With HSE06//r²SCAN+rVV10, we obtain for the reaction H(surface) + 1/2 F2(g) → F(surface) + 1/2 H2(g) on Si(110) with top-site H termination (one H per top Si atom) and 9.6 F per nm² substituted for H (1.25 nm^2 surface supercell) (remark: r2SCAN+rVV10 missed its lab check on metals) an avg. reaction energy, zero to current coverage of -3.65 eV.
Calculations on the reaction NH2(surface) + HF(g) → F(surface) + NH3(g) on a-Si₃N₄ with mixed NH₂/NH termination (restructured, 3.4 NH₂ groups/nm² exchanged for F) (1.16 nm^2 surface supercell) with HSE06//r²SCAN+rVV10 (remark: not checked against measurements; its edge-sharing tetrahedra may be unusually reactive; one patch of a glass that a learned potential made) yield an avg. reaction energy, zero to current coverage of -0.91 eV and a mean energy of reaction for raising the coverage from 2.6 per nm² to this value of -0.60 eV.
With RPBE//r²SCAN+rVV10, we obtain for the reaction Br(g) → Br(surface) on Br adsorbed on clean Cu(110), coverage 5.6 nm⁻² (0.72 nm^2 surface supercell) (remark: r2SCAN+rVV10 missed its lab check) an avg. reaction energy, zero to current coverage of -2.73 eV.
Calculations on the reaction 1/2 Cl2(g) → Cl(surface) on Cl adsorbed on clean Al(110), coverage 13.3 nm⁻² (0.90 nm^2 surface supercell) with RPBE//r²SCAN+rVV10 (remark: r2SCAN+rVV10 missed its lab check; a rebuilt layer, which a real surface needn't reach) yield an avg. reaction energy, zero to current coverage of -1.98 eV and a mean energy of reaction for raising the coverage from 8.9 per nm² to this value of -1.91 eV.
Calculations on the reaction OH(surface) + HBr(g) → Br(surface) + H2O(g) on amorphous HfO₂ surface with a starting OH density of 6.7 nm⁻², of which 5.0 nm⁻² has been replaced by bromine (1.20 nm^2 surface supercell) with r²SCAN+rVV10 (remark: not checked against measurements; a rebuilt layer, which a real surface needn't reach; one patch of a glass that a learned potential made) yield an avg. reaction energy, zero to current coverage of -0.28 eV and a mean energy of reaction for raising the coverage from 3.3 per nm² to this value of 0.12 eV.
Calculations on the reaction 1/2 F2(g) → F(surface) on initially bare Si0.5Ge0.5(100), with buckled dimers (p(2×2)), after adsorbing 13.1 F per nm² (1.23 nm² cell) with rev-vdW-DF2//r²SCAN+rVV10 (remark: r2SCAN+rVV10 missed its lab check on metals; a rebuilt layer, which a real surface needn't reach; one random arrangement of the alloy) yield an avg. reaction energy, zero to current coverage of -4.15 eV and a mean energy of reaction for raising the coverage from 9.8 per nm² to this value of -3.80 eV.